{"compound": "CaCoGa4", "space_group": "Cmcm", "system": "Ga-site Ge (4-fold site), 6.25% Ge substitution", "method": "DFT (PBEsol)", "density of electronic states g(E) within roughly 0.4 eV on either side of the Fermi level [states/eV per atom]": 0.473}
{"compound": "Cu3Si", "space_group": "Pmmn", "system": "Cu-site Ag (site 1 of 2), 1 out of 24", "method": "DFT (PBEsol)", "density of electronic states g(E) within roughly 0.4 eV on either side of the Fermi level [states/eV per atom]": 0.262}
{"compound": "Mo3ReS6Se2", "space_group": "Pmm2", "system": "neutral missing S atom (next to 2 Mo and 1 Re), 24 atoms per supercell", "method": "GFN1-xTB (tight binding)", "remark": "doubtful: it relaxed to a cell whose proportions differ from the given one's by over 8%", "density of electronic states g(E) within roughly 0.4 eV on either side of the Fermi level [states/eV per atom]": 0.237}
{"compound": "TiCoNi2Al4", "space_group": "P4/mmm", "system": "Hf substituting for Ti, 1 in 4", "method": "HSE06 hybrid DFT", "density of electronic states g(E) within roughly 0.4 eV on either side of the Fermi level [states/eV per atom]": 0.311}
{"compound": "Ca2Ir2O7", "space_group": "I41/amd", "method": "SCAN+rVV10", "density of electronic states g(E) within roughly 0.4 eV on either side of the Fermi level [states/eV per atom]": 0.676}
{"compound": "Nb3VRu4", "space_group": "P4/mmm", "method": "r²SCAN+rVV10", "density of electronic states g(E) within roughly 0.4 eV on either side of the Fermi level [states/eV per atom]": 0.859}
{"compound": "TiIr2In", "space_group": "I4/mmm", "method": "MS-PBEl", "density of electronic states g(E) within roughly 0.4 eV on either side of the Fermi level [states/eV per atom]": 0.292}
{"compound": "Y3CoAl3Si2", "space_group": "P31m", "system": "neutral missing Si atom, 27 atoms per supercell", "method": "mBEEF", "density of electronic states g(E) within roughly 0.4 eV on either side of the Fermi level [states/eV per atom]": 0.388}
{"compound": "ordered NbRhAs0.5P0.5", "space_group": "P21/m", "method": "optB86b-vdW", "density of electronic states g(E) within roughly 0.4 eV on either side of the Fermi level [states/eV per atom]": 0.611}
{"compound": "WRhCo2", "space_group": "Amm2", "system": "neutral missing Co atom (site 3 of 3), 32 atoms per supercell", "method": "r2SCAN meta-GGA", "density of electronic states g(E) within roughly 0.4 eV on either side of the Fermi level [states/eV per atom]": 0.638, "spin polarization ratio near the Fermi energy [%]": -7.39, "net spin magnetisation per cell [Bohr magnetons]": 13.87, "largest single-site spin moment (m_max) [Bohr magnetons]": 1.388}
{"compound": "Sr5Pd2Sn", "space_group": "Fmmm", "system": "neutral Sn interstitial, 32-atom cell", "method": "DFT-LDA", "remark": "doubtful: a label or description may not fit the structure that was computed", "density of electronic states g(E) within roughly 0.4 eV on either side of the Fermi level [states/eV per atom]": 0.554}
{"compound": "Sc4Ga3Si", "space_group": "Pmm2", "system": "Si-site In, 1 out of 4", "method": "DFT (PBEsol)", "density of electronic states g(E) within roughly 0.4 eV on either side of the Fermi level [states/eV per atom]": 0.765}
{"compound": "SnTe3", "space_group": "P4/mmm", "method": "WC", "density of electronic states g(E) within roughly 0.4 eV on either side of the Fermi level [states/eV per atom]": 0.471}
{"compound": "B8 AlAs", "system": "Al-site Zr, 1 out of 18", "method": "r²SCAN+SOC", "remark": "doubtful", "density of electronic states g(E) within roughly 0.4 eV on either side of the Fermi level [states/eV per atom]": 0.123}
{"compound": "Mg2La3Al7", "space_group": "R-3m", "system": "neutral Mg vacancy, 48-atom cell", "method": "HSE06 hybrid DFT", "density of electronic states g(E) within roughly 0.4 eV on either side of the Fermi level [states/eV per atom]": 0.315}
{"compound": "NbVS5", "space_group": "P21/m", "system": "vanadium-site W, 1 out of 4", "method": "r2SCAN meta-GGA", "density of electronic states g(E) within roughly 0.4 eV on either side of the Fermi level [states/eV per atom]": 0.244, "spin polarization ratio near the Fermi energy [%]": 18.69, "net spin magnetisation per cell [Bohr magnetons]": 2.405, "largest single-site spin moment (m_max) [Bohr magnetons]": 1.442}
{"compound": "TiNiSnS3", "system": "sheet", "method": "r2SCAN meta-GGA", "density of electronic states g(E) within roughly 0.4 eV on either side of the Fermi level [states/eV per atom]": 0.316}
{"compound": "Pt2Pd3Cu", "space_group": "P4/mmm", "system": "neutral missing Pt atom, 54 atoms per supercell", "method": "r²SCAN+rVV10", "density of electronic states g(E) within roughly 0.4 eV on either side of the Fermi level [states/eV per atom]": 1.257}
{"compound": "HgFeC4N4S4", "space_group": "I-4", "method": "DFT (PBEsol)", "density of electronic states g(E) within roughly 0.4 eV on either side of the Fermi level [states/eV per atom]": 0.197, "spin polarization ratio near the Fermi energy [%]": -99.99, "largest single-site spin moment (m_max) [Bohr magnetons]": 3.110}
{"compound": "Pd3Te8", "space_group": "R-3", "system": "neutral Te-on-Pd antisite, 33-atom cell", "method": "rev-vdW-DF2", "density of electronic states g(E) within roughly 0.4 eV on either side of the Fermi level [states/eV per atom]": 0.527}
{"compound": "BaLaTi2O5", "space_group": "P4/mmm", "system": "neutral antisite Ti on the La sublattice, 36 atoms per supercell", "method": "r2SCAN meta-GGA", "density of electronic states g(E) within roughly 0.4 eV on either side of the Fermi level [states/eV per atom]": 0.392}
{"compound": "Ru7Rh2Pt", "space_group": "P-6m2", "system": "Ru-site Ag (site 3 of 4), 14.3% Ag substitution", "method": "MGGAC", "density of electronic states g(E) within roughly 0.4 eV on either side of the Fermi level [states/eV per atom]": 1.011}
{"compound": "La2Pd3InSn4", "space_group": "P-4m2", "system": "neutral antisite In on the Sn sublattice (site 1 of 3), 30 atoms per supercell", "method": "BEEF-vdW", "density of electronic states g(E) within roughly 0.4 eV on either side of the Fermi level [states/eV per atom]": 0.427}
{"compound": "Al3Pt2", "space_group": "P-3m1", "method": "DFT-LDA", "density of electronic states g(E) within roughly 0.4 eV on either side of the Fermi level [states/eV per atom]": 0.198}
{"compound": "Ti3IrRh2", "space_group": "P4/mmm", "system": "Ti-site vanadium (next to 8 Rh and 4 Ti), 1 out of 12", "method": "HISS", "density of electronic states g(E) within roughly 0.4 eV on either side of the Fermi level [states/eV per atom]": 0.462, "spin polarization ratio near the Fermi energy [%]": 15.99, "largest single-site spin moment (m_max) [Bohr magnetons]": 2.247}
{"compound": "ScIr3B2", "space_group": "P6/mmm", "system": "Sc-site Mg, 16.7% Mg substitution", "method": "HSE06 hybrid DFT", "remark": "doubtful: the cell's symmetry or starting geometry may have kept it from a lower structure", "density of electronic states g(E) within roughly 0.4 eV on either side of the Fermi level [states/eV per atom]": 0.145}
{"compound": "Ru4Pt", "space_group": "P63/mmc", "system": "Pd substituting for Pt, 12.5% Pd", "method": "optB88-vdW", "density of electronic states g(E) within roughly 0.4 eV on either side of the Fermi level [states/eV per atom]": 0.950}
{"compound": "ordered Hf0.125Zr0.25Ti0.625N", "space_group": "R3m", "system": "N-site C (site 3 of 8), 4.17% C substitution", "method": "HISS", "remark": "doubtful: the cells may differ in a second way, such as a distortion that only some of them made, so their differences needn't come from the stated change", "density of electronic states g(E) within roughly 0.4 eV on either side of the Fermi level [states/eV per atom]": 0.224}
{"compound": "Ti8CN4", "space_group": "R-3m", "system": "neutral missing N atom (site 2 of 2), 26 atoms per supercell", "method": "rMS-RPBEl", "density of electronic states g(E) within roughly 0.4 eV on either side of the Fermi level [states/eV per atom]": 0.593}
{"compound": "ZrCo2Zn", "space_group": "Fm-3m", "system": "Co-site Ni, 1 out of 16", "method": "optPBE-vdW", "density of electronic states g(E) within roughly 0.4 eV on either side of the Fermi level [states/eV per atom]": 0.612}
{"compound": "CuAl7", "space_group": "Cm", "system": "Al-site Pb (next to 8 Al and 4 Cu), 1 out of 42", "method": "DFT (PBEsol)", "density of electronic states g(E) within roughly 0.4 eV on either side of the Fermi level [states/eV per atom]": 0.355}
{"compound": "HfZr2Co", "space_group": "Cmc21", "method": "r2SCAN meta-GGA", "density of electronic states g(E) within roughly 0.4 eV on either side of the Fermi level [states/eV per atom]": 1.145, "mixing enthalpy with respect to Cmcm Zr3Co and Cmcm Hf3Co [meV atom⁻¹]": 1.462}